DFT results

| Crystal | System | Method | Lowest unoccupied energy level of the product slab with respect to vacuum, without any gaseous by-product [eV] |
|---|---|---|---|
| β-Si₃N₄(0001) slab with 6.0 NH₂ and 6.0 NH surface sites per nm² | reaction Si-N-H* + Ti(NMe2)4 → Si-N-Ti(NMe2)3* + HNMe2 (next cycle's ligand exchange; following N-H* + SiCl4 → N-SiCl3* + HCl and then N-SiCl3* + NH3 → N-SiCl2(NH2)* + HCl and then N-SiCl2(NH2)* + NH3 → N-SiCl(NH2)2* + HCl and then N-SiCl(NH2)2* + NH3 → N-Si(NH2)3* + HCl; the grafted Si is bonded to one NH of the surface), lateral cell size 1.50 nm² | HSE06-D3(BJ)//r2SCAN+rVV10 | -0.89 |